First-principles data

1. am-InGaZnO4, O atom (bonded to 2 In and 1 Ga; 3.60 Å from the defect) at interstitial H (charge +1; as a hydroxyl; nearest metals Zn at 2.3 Å, Ga at 2.4 Å, Zn at 2.8 Å, In at 3.0 Å and Ga at 3.1 Å): DFT-r2SCAN (remark: such values missed their lab check; a learned potential made the glass; the structure isn't a minimum in HSE06; includes a lasting rearrangement of the glass) ¹⁷O quadrupolar coupling constant C_Q 4.00 MHz, quadrupolar asymmetry parameter η_Q 0.57